First-principles data

Within DFT-PBEsol, Lu3GaN in Pm-3m (on the lattice of Sc3GaN) is found to have a density of states within about 0.2 eV of the Fermi level of 0.280 states/eV per atom, a Drude plasma energy (mean over directions) of 3.906 eV and a resistivity times mean free path, ρλ (mean over directions) of 18.89 10⁻¹⁶ Ω m². Within LAK, Fe2Zn2Ge in P-3m1 is found to have a density of states within about 0.2 eV of the Fermi level of 0.369 states/eV per atom, a spin polarisation near the Fermi level of -29.37 % and a largest spin moment on one atom of 2.656 μB. Ag2CuAl4 in P4/mmm was studied in hybrid DFT (HSE06), where its density of states within about 0.2 eV of the Fermi level equals 0.227 states/eV per atom. Within r²SCAN-L, W2MoGeC4 in P3m1 is found to have a density of states within about 0.2 eV of the Fermi level of 0.523 states/eV per atom.